compound & symmetry & method & remark & result \\
\hline
cubic BaMnO6SrW & F-43m & r2SCAN+U & has imaginary modes & min. phonon freq. (imag. as negative) -114 1/cm; highest lattice vibrational frequency 837 1/cm \\
monoclinic CaS6Sr & C2 & r2SCAN & has imaginary modes & min. phonon freq. (imag. as negative) -31 1/cm; highest lattice vibrational frequency 493 1/cm; zone-center wavenumber νLO of the highest longitudinal mode 493 1/cm \\
orthorhombic Hf2N2Te & Immm & r2SCAN & has imaginary modes & min. phonon freq. (imag. as negative) -30 1/cm; highest lattice vibrational frequency 775 1/cm; zone-center wavenumber νLO of the highest longitudinal mode 687 1/cm \\
monoclinic Ag2F8Pt & C2/m & r2SCAN & has imaginary modes & min. phonon freq. (imag. as negative) -63 1/cm \\
tetragonal double perovskite CdO6Sr2W & I4/m & r2SCAN & has imaginary modes & min. phonon freq. (imag. as negative) -85 1/cm; highest lattice vibrational frequency 839 1/cm \\
hexagonal Ga2Mg & P6_3/mmc & r2SCAN & has imaginary modes & min. phonon freq. (imag. as negative) -21 1/cm; highest lattice vibrational frequency 244 1/cm \\
monoclinic C8H16CuF6N4O4V & P2/c & r2SCAN+rVV10 & has imaginary modes & min. phonon freq. (imag. as negative) -36 1/cm; highest lattice vibrational frequency 3730 1/cm; zone-center wavenumber νLO of the highest longitudinal mode 3730 1/cm \\
tetragonal Ba5Co4Gd8O21 & I4/m & r2SCAN+U & has imaginary modes & min. phonon freq. (imag. as negative) -95 1/cm; highest lattice vibrational frequency 599 1/cm; zone-center wavenumber νLO of the highest longitudinal mode 588 1/cm \\
trigonal Mn2O9Sr3W & P-3m1 & r2SCAN+U & has imaginary modes & min. phonon freq. (imag. as negative) -97 1/cm \\
orthorhombic F6GeKNa & Pnma & r2SCAN & has imaginary modes & min. phonon freq. (imag. as negative) -59 1/cm; highest lattice vibrational frequency 663 1/cm; zone-center wavenumber νLO of the highest longitudinal mode 663 1/cm \\
huntite-type B4Fe3O12Y & R32 & r2SCAN+U & has imaginary modes & min. phonon freq. (imag. as negative) -43 1/cm; highest lattice vibrational frequency 1412 1/cm; zone-center wavenumber νLO of the highest longitudinal mode 1400 1/cm \\
cubic B7ClCu3O13 boracite & - & r2SCAN & has imaginary modes & min. phonon freq. (imag. as negative) -44 1/cm; highest lattice vibrational frequency 1288 1/cm \\
cubic As2F12Sr & Pm-3m & r2SCAN & has imaginary modes & min. phonon freq. (imag. as negative) -101 1/cm; highest lattice vibrational frequency 787 1/cm \\
trigonal CaO6SeV & P-31c & r2SCAN & has imaginary modes & min. phonon freq. (imag. as negative) -49 1/cm; highest lattice vibrational frequency 757 1/cm \\
monoclinic Bi3Cr4LaO12 & Pm & r2SCAN+U & has imaginary modes & min. phonon freq. (imag. as negative) -19 1/cm; highest lattice vibrational frequency 688 1/cm \\
monoclinic Ca2LaO6Sb & P2_1/c & r2SCAN & has imaginary modes & min. phonon freq. (imag. as negative) -66 1/cm; highest lattice vibrational frequency 704 1/cm; zone-center wavenumber νLO of the highest longitudinal mode 702 1/cm \\
tetragonal H8N2O8V3 & P4bm & r2SCAN+U+rVV10 & has imaginary modes & min. phonon freq. (imag. as negative) -242 1/cm; highest lattice vibrational frequency 3461 1/cm; zone-center wavenumber νLO of the highest longitudinal mode 3461 1/cm \\
tetragonal Ag2CuPSe4 & I-4 & r2SCAN & has imaginary modes & min. phonon freq. (imag. as negative) -12 1/cm; highest lattice vibrational frequency 389 1/cm; zone-center wavenumber νLO of the highest longitudinal mode 376 1/cm \\
KPbVO4 & Pnma & r2SCAN & has imaginary modes & min. phonon freq. (imag. as negative) -24 1/cm; highest lattice vibrational frequency 918 1/cm; zone-center wavenumber νLO of the highest longitudinal mode 918 1/cm \\
cubic LaO6SbSr2 & Pn-3 & r2SCAN & has imaginary modes & min. phonon freq. (imag. as negative) -82 1/cm; highest lattice vibrational frequency 726 1/cm \\
tetragonal Li4NbO4 & I4/m & r2SCAN & has imaginary modes & min. phonon freq. (imag. as negative) -283 1/cm \\
hexagonal Rh5Y & P6/mmm & r2SCAN & has imaginary modes & min. phonon freq. (imag. as negative) -71 1/cm; highest lattice vibrational frequency 297 1/cm \\
apatite-type ClO12Pb5V3 & - & r2SCAN & has imaginary modes & min. phonon freq. (imag. as negative) -31 1/cm; highest lattice vibrational frequency 882 1/cm; zone-center wavenumber νLO of the highest longitudinal mode 882 1/cm \\
orthorhombic NbO5V & Pnma & r2SCAN & has imaginary modes & min. phonon freq. (imag. as negative) -38 1/cm; highest lattice vibrational frequency 1049 1/cm; zone-center wavenumber νLO of the highest longitudinal mode 1049 1/cm \\